First-principles data

hybrid DFT (HSE06) run on V_Ge near the SiO2/Si0.25Ge0.75(001) interface (Si0.25Ge0.75 strain-relaxed), 9.0 Å from interface 2 on the Si0.25Ge0.75 side, at a site with 3 Ge and 1 Si nearest neighbours (remark: one site in one model; this method missed its lab check) finished: one third of the trace of the 73Ge hyperfine tensor A, atom with the most spin, charge state -1 = -144.7 MHz
hybrid DFT (HSE06) run on H at an interstitial site near the interface between HfO2/SiO2 and strained Si0.75Ge0.25(001) (in-plane lattice parameter of Si), 0.1 Å into the Si0.75Ge0.25 from interface 1, the upper (001) face of Si0.75Ge0.25 against SiO2, bonded to 1 Ge + 1 Si at charge +1, bonded to 1 Si at charge -1 (remark: one site in one model; this method missed its lab check) finished: one third of the trace of the 73Ge hyperfine tensor A, atom with the most spin, charge state 0 = -112.6 MHz
hybrid DFT (HSE06) run on O vacancy with added 2 F near the interface of SiO2 on Si0.75Ge0.25(001) strained to Si, 0.3 angstroms inside the Si0.75Ge0.25 from interface 1 (remark: one site in one model; this method missed its lab check) finished: one third of the trace of the 73Ge hyperfine tensor A, atom with the most spin, charge state +1 = -89.6 MHz